Q: What does HSE give for Rb2CuPu3O12 [P-1]?
A: The calculated band gap Eg is 2.4 eV.

Q: What does HSE give for RuAmSr2O6 [No. 14]?
A: The calculated band gap Eg is 1.2 eV.

Q: What does r²SCAN give for Al5Se8 [F-43m]?
A: The calculated band gap Eg is 0.0 eV.

Task: estimate the HSE result for Ni5Li2O10 [No. 12].
Answer: calculated band gap Eg 2.2 eV

Task: estimate the HSE result for Ce2N2S [No. 164].
Answer: calculated band gap Eg 2.0 eV

Task: estimate the GW (G0W0@r2SCAN) result for MnCa3N3 [No. 63].
Answer: calculated band gap Eg 1.1 eV

Task: estimate the r²SCAN result for TcAg3Br2F6 [No. 12].
Answer: calculated band gap Eg 0.0 eV

Q: What does HSE give for GaFeNiO4 [No. 74]?
A: The calculated band gap Eg is 3.0 eV.

Task: estimate the HSE result for FeLuPoO6 [No. 163].
Answer: calculated band gap Eg 2.7 eV

Q: What does HSE give for Y2GeMoO8 [No. 82]?
A: The calculated band gap Eg is 3.9 eV.

When TiZn2O4 (Fd-3m) is measured, the optical gap is 3.44 eV (cubic inverse spinel, direct Tauc plot, phase assigned within multiphase powder, diffuse reflectance Tauc plot).
Task: estimate the HSE result for TiZn2O4 [No. 227].
Answer: calculated band gap Eg 5.2 eV

Task: estimate the HSE result for Pu3PaRb3Se8 [No. 166].
Answer: calculated band gap Eg 1.9 eV

Q: What does r²SCAN give for InZnPdSc [No. 216]?
A: The calculated band gap Eg is 0.0 eV.

Task: estimate the r²SCAN result for Ni6Ba8N7 [No. 15].
Answer: calculated band gap Eg 0.1 eV

Task: estimate the r²SCAN result for In4Ag4La3 [No. 71].
Answer: calculated band gap Eg 0.0 eV

Q: What does r2SCAN+U give for UCdTlCl6 [No. 163]?
A: The calculated band gap Eg is 1.8 eV.

Task: estimate the HSE result for C6H6N2S [No. 14].
Answer: calculated band gap Eg 3.3 eV

Q: What does HSE give for InBi2Tl3S6 [No. 12]?
A: The calculated band gap Eg is 1.4 eV.

Task: estimate the HSE result for InHo3S6 [No. 58] (remark: 4f levels left out).
Answer: calculated band gap Eg 1.8 eV

Task: estimate the HSE result for Cs2Mg(SeO3)2 [R-3m].
Answer: calculated band gap Eg 6.0 eV

Task: estimate the r2SCAN+rVV10 result for HgP2 [No. 194].
Answer: calculated band gap Eg 0.4 eV

Q: What does r2SCAN+U give for CuK6Si2O8 [No. 2]?
A: The calculated band gap Eg is 2.2 eV.

Q: What does HSE give for RbH3Cl4 [No. 167]?
A: The calculated band gap Eg is 7.0 eV.

Q: What does r2SCAN+rVV10 give for InTa4Te6Se2 [Imm2]?
A: The calculated band gap Eg is 0.3 eV.